DFT results

According to r2SCAN+rVV10, corundum-type In₂O₃(112̄0) covered by TiN(001) (remark: this method failed a lab check: a work of adhesion's change between two substrates) has a work of separation of 2.08 J/m², an adhesion energy W_ad (capped at twice the metal's surface energy) of 2.08 J/m² and a contact angle of 80.4 degrees.
According to r2SCAN+rVV10 with HSE06 band edges, P6/mmm Li3N(10-10) on P63/mmc MoTe2(0001) has a valence band offset E_v(film) − E_v(substrate) of 0.565 eV and a conduction band offset E_c(film) − E_c(substrate) of 1.36 eV.
According to r2SCAN+rVV10 with HSE06 band edges, matlockite-type CaHBr(001) on a cubic Ge(100) substrate has a valence band offset E_v(film) − E_v(substrate) of -2.25 eV and a conduction band offset E_c(film) − E_c(substrate) of 2.23 eV.
According to r2SCAN+rVV10 with HSE06 band edges, Fm-3m Al(111) on P-3m1 Ge2Sb2Te5(0001) (remark: this method failed a lab check: a barrier's change between two metals on one substrate) has a Φ_Bn of 0.00136 eV and a Φ_Bp of 0.331 eV.
According to r2SCAN+rVV10 with HSE06 band edges, C2/m CuAl(11-2) on Pbam Ca2SnO4(010) (remark: this method failed a lab check: a barrier's change between two metals on one substrate) has a Φ_Bn of 1.38 eV and a Φ_Bp of 3.09 eV.
According to r2SCAN+rVV10 with HSE06 band edges, rhombohedral RbHoO₂(101̄4) on a cubic K₂O(111) substrate, coincidence cell 2 (remark: 4f levels left out) has a valence band offset E_v(film) − E_v(substrate) of -1.48 eV and a conduction band offset E_c(film) − E_c(substrate) of 0.365 eV.
According to HSE06+SOC, Hg0.5Cd0.5S/ZnTe on InP(001) has a conduction band offset E_c(second layer) − E_c(first layer) of 2.01 eV, a valence band offset E_v(first layer) − E_v(second layer) of -1.15 eV, a calculated band gap of the first layer of 1.16 eV and a calculated band gap of the second layer of 2.02 eV.
At the DFT (r2SCAN) level, ZrSi2 on SiGe(001) shows an interfacial energy σ of 0.847 J/m².
At the r2SCAN+rVV10 level, the body-centered cubic Mo(110)/orthorhombic perovskite YScO₃(100) interface (remark: this method failed a lab check: work of separation) shows a work of separation of 2.00 J/m².
According to r2SCAN+rVV10 with HSE06 band edges, P4/nmm PbClF(001) on Pn-3m Cu2O(110) has a valence band offset E_v(film) − E_v(substrate) of -3.55 eV and a conduction band offset E_c(film) − E_c(substrate) of -1.22 eV.
At the DFT (r2SCAN) level, Ga₃Lu₅ (space group #193) shows a theoretical density of 9.44 g/cm3, a signed distance to the hull of all other phases (positive above) of 22 meV/atom, an energy of cohesion of 4.32 eV per atom and an electronic DOS g(E_F) of 1.10 per eV per atom.
At the r2SCAN+rVV10 level, the tetragonal MoSi₂(001)/orthorhombic YSi(111) interface shows a work of separation of 2.27 J/m², a d_min (film–substrate) of 2.30 Å and a contact potential difference Φ(film) − Φ(substrate) of 0.945 eV.